DFT results

a-La0.55Al0.4Ta0.05O1.55 was studied in r2SCAN+rVV10 (remark: a learned potential made the glass; this method failed its lab check; its conductivities tend to be low), where its Allen-Feldman thermal conductivity at 600 K equals 0.871 W/m·K.
A Ce-for-Ti substitution (Ce_Ti) in a-O0.6667Ti0.3333 was studied in HSE06 hybrid DFT (remark: this method failed its lab check; a learned potential made the glass), where its σ[ε(+1/0)] over sites, level referenced to the VBM equals 0.16 eV and its σ[ε(0/-1)] over sites, level referenced to the VBM equals 0.21 eV.